DFT results

- HI* dissociation into H* and I* on CH2CHCH2-covered Ru(0001) (CH2CHCH2 coverage 2.9 nm⁻²), cell cross-section 1.02 nm^2: rev-vdW-DF2 (remark: this method missed its lab check on clean surfaces' barriers; any barrier to entering the layer is left out) ETS relative to the gas-phase reactant -0.60 eV
- amorphous In-Ga-Zn-O (In:Ga:Zn = 5:1:6), In atom (bonded to 5 O; to 6 O without the defect; 3.36 Å from the defect) at interstitial H (charge -1; as a hydroxyl; nearest metals Ga at 2.4 Å, In at 2.5 Å, Ga at 2.5 Å, Zn at 2.6 Å and Zn at 2.6 Å): r²SCAN (remark: not checked against measurements; a learned potential made the glass; it may ionize in a larger cell; metals trap two of the electrons, and in HSE06 such forms are almost never as stable as charge +1; includes a lasting rearrangement of the glass; without the cell's charged background, about 0.2 eV higher per unit of positive charge; with the core hole its sign may differ) initial-state In 1s binding energy relative to the average for indium in the defect-free film -0.12 eV, initial-state In 1s core-level binding energy shift relative to the same atom in the defect-free structure -0.27 eV
- amorphous In-Ga-Zn-O (In:Ga:Zn = 3:1:1), In atom (bonded to 5 O; to 6 O without the defect; 2.62 Å from the defect) at an O vacancy holding one H (charge +1; as H on metal; the missing O was bonded to 4 In; nearest metals In at 2.1 Å, In at 2.2 Å, In at 2.6 Å, In at 2.6 Å and In at 3.7 Å): r²SCAN (remark: not checked against measurements; a learned potential made the glass; without the cell's charged background, about 0.2 eV higher per unit of positive charge; with the core hole its sign may differ) initial-state In 1s binding energy relative to the average for indium in the defect-free film 0.29 eV, initial-state In 1s core-level binding energy shift relative to the same atom in the defect-free structure 0.35 eV
- isolated slab with 8 metal-atom layers built from bulk P21/c Hf0.5Zr0.5O2 in the (110) orientation, 1 additional O incorporated as peroxide at each surface, cell area 38 Å², Hf and Zr on alternating atomic planes: PBEsol on r2SCAN+rVV10 geometries (remark: not checked against measurements) γ_surf (mean of both faces, relative to the crystal and free O2 at 0 K) 1.49 J/m², formation energy relative to monoclinic P21/c bulk and gas-phase O2 at 0 K 444.0 meV per cation, energy of the uncleaved crystal above the bulk monoclinic phase (space group P21/c) 0.1 meV per cation, adsorption energy per O atom as peroxide, relative to the bare film and O2 (negative if favorable) 0.093 eV, magnitude of the vacuum potential step across the slab 0.08 eV
- amorphous Ga-Zn oxide (Ga:Zn = 1:1), O atom (neighbours Ga at 1.75 Å (which has 3 O), Zn at 1.89 Å (4 O), Zn at 1.91 Å (4 O); 3.47 Å from the defect) at an O vacancy (charge +2; the missing O was bonded to 2 Ga and 1 Zn; nearest metals Zn at 2.0 Å, Ga at 2.2 Å, Ga at 2.9 Å, Zn at 3.3 Å and Ga at 3.5 Å): HSE06 ΔSCF on r2SCAN geometries (remark: not checked against measurements; a learned potential made the glass; without the cell's charged background, about 0.2 eV higher per unit of positive charge) EB(O 1s) − ⟨EB(O 1s, defect-free film)⟩ 0.95 eV
- initially bare GaAs(110), after adsorbing 3.0 Cl per nm², removal of one surface atom as GaCl3(g), 1.35 nm² cell: RPBE//r2SCAN+rVV10 (remark: not checked against measurements; a rebuilt layer, which a real surface needn't reach; an upper bound) minimum removal energy over the sites sampled, any ligands coming from the surface 2.80 eV
- zinc substituting for hafnium near the interface of amorphous HfO2 on amorphous InGaZn4O7, 7-coordinated site (all O) in amorphous HfO2, 1.0 Å away from interface 2: HISS (remark: one site in one model; a metastable level in HSE06; includes a wider rearrangement of the stack; involves a charge at which the stack's own anions bond to each other; the same calculation in HSE06 missed its lab check) ε(+1/0) − E_VBM, a-InGaZn4O7 1.84 eV
- interstitially incorporated H close to where an amorphous HfO2 film meets a single layer of MoS2, 0.3 Å from interface 1 on the monolayer MoS2 side, q = +1: bonded to 1 O, q = -1: bonded to 1 Hf: HSE06+D3(BJ) (remark: one site in one model; one charge is only metastable; its depth differs with its charge; this method missed its lab check; includes rebonding) mass-weighted structural difference between the equilibrium geometries in charge states +1 and -1 10.0 amu^½ Å
- a-SiC:H (42 at.% H, Si40C44H60), reaction Si-Si + HBr → Si-Br + H-Si of one molecule with one Si-Si bond, one representative reaction site, Si(a)–Si(b) = 2.31 Å, attacked Si(a) bonded to 1 H, 2 C, 1 Si, leaving Si(b) bonded to 2 C, 2 Si, ∠Si(a)–Si(b)–X = 103°, 113°, 114°: r2SCAN+rVV10 (remark: the glass is a bond-switching model) ΔZPE of the pre-reaction complex (vs. free molecule + bare glass) 0.05 eV, ZPE correction to ΔE_rxn (relative to the separated gas molecule and glass) 0.10 eV
- BAs (F-43m) with a substitutional cadmium concentration of 2.3×10²¹ cm⁻³ (6.25% of the boron sublattice), periodic neutral impurities, r2SCAN lattice of the undoped host, spin-orbit coupling neglected: r²SCAN (remark: the same calculation in HSE06 missed its lab check) calculated doped-minus-undoped band gap difference using the host-like band edges -0.390 eV
- α-cristobalite SiO2(101) with 4.9 single silanols per nm², band of the O-H stretch of OH bonded to Hf (the lower in wavenumber of 2 such; one mode per cell) at the reacting site after the step Hf-O-H* + SiH(NMe2)3 → Hf-O-SiH(NMe2)2* + HNMe2 (earlier: HfCl4 binds at O-H and loses Cl as HCl, then H2O replaces the grafted group's Cl with OH, releasing HCl (three times)), 1.6 nm² cell: GGA-PBEsol (remark: not checked against measurements; the product may have lower forms) integrated IR absorption intensity per cell, polarised along the surface normal 8.6 km/mol
- amorphous In-Ga-Zn-O (In:Ga:Zn = 3:2:1), Ga atom (bonded to 4 O; 3.08 Å from the defect) at interstitial H (charge +1; as a hydroxyl; nearest metals Ga at 2.4 Å, Zn at 2.5 Å, Ga at 2.8 Å, Zn at 2.9 Å and Ga at 3.1 Å): LAK on r2SCAN geometries (remark: such values missed their lab check; a learned potential made the glass) ⁷¹Ga C_Q -18.2 MHz